Simulation summary

Q: What does ωB97M-V//PBE0-D3(BJ) give for the gas-phase reaction TaCl5(OH2) → TaCl5 + H2O (remark: not checked against measurements)?
A: The enthalpy of bond dissociation at 298 K is 72.8 kJ mol⁻¹, the Gibbs energy change on reaction at 298 K and 1 bar is 34 kJ mol⁻¹, the Gibbs energy change on reaction at 500 K and 1 bar is 9 kJ mol⁻¹ and the Gibbs energy change on reaction at 700 K and 1 bar is -16 kJ mol⁻¹.